* Pb3CdS2Se2 (space group R-3m), (11-20) surface, 8.3 Å film: hybrid DFT (HSE06) conduction band minimum below the vacuum level 3.13 eV
* CaYAsS (space group R3m): hybrid DFT (HSE06) (remark: doubtful) electron effective mass 0.29 m_e
* ordered Mg0.5Zn0.5Se(100) (space group Pna21), film 10.6 angstroms in thickness: r2SCAN+rVV10 surface formation energy 0.54 J/m^2
* SrIrSi(001) (space group P213), film 9.7 angstroms in thickness: DFT (r2SCAN) N(E) within ~0.2 eV of E_F 0.392 states/eV per atom
* caesium tribromide(11-20) (space group R-3m), film 9.6 angstroms in thickness: HISS+SOC theoretical direct band gap 3.427 eV
* chalcopyrite zinc tin diarsenide, Pb replacing Zn, site fraction 1/8: r2SCAN+SOC (remark: doubtful: it includes the strain energy of another functional's geometry) ΔE_sub 2.13 eV
* Sr3CaAg8Al8 (space group I4mm): PET-MAD-S 1.6 (machine-learned potential) formation energy -0.25 eV per atom
* MgIn2As2 (space group P63/mmc): DFT-PBEsol elastic modulus C33 106.5 GPa, elastic modulus C44 19.85 GPa, Voigt-Reuss-Hill Poisson ratio ν_VRH 0.288, longitudinal sound speed in the polycrystalline material 4.020 km/s, polycrystalline shear wave velocity 2.194 km/s, θ_D from the mean sound velocity 250.8 K